{"formula": "orthorhombic VWC", "sg": "Pmn2_1, no. 31", "case": "[100] axis strained uniaxially by -1.6%", "xc": "PBEsol", "volume [Å³/atom]": 11.4}
{"formula": "tetragonal LaYCuS4", "sg": "I4mm, no. 107", "case": "at a pressure of 15 GPa", "xc": "PBEsol", "volume [Å³/atom]": 17.3}